Σ = 5 (310) symmetric tilt boundary about [001] in fcc copper decorated with substitutional magnesium, 0.20 nm² of GB area per Mg atom, stretched perpendicular to the GB plane at 0 K, in-plane lattice parameters fixed, bicrystal of 40 sites, 3.6 Å minimum width, GBs 12 Å apart, strain measured from the undoped bicrystal length, tension taken as positive | r2SCAN (remark: not fully relaxed) | normal stress at 19.5% strain: 11.1 GPa | normal stress at 21% strain: 10.8 GPa | normal stress at 24% strain: 11.0 GPa | normal stress at 27% strain: 10.8 GPa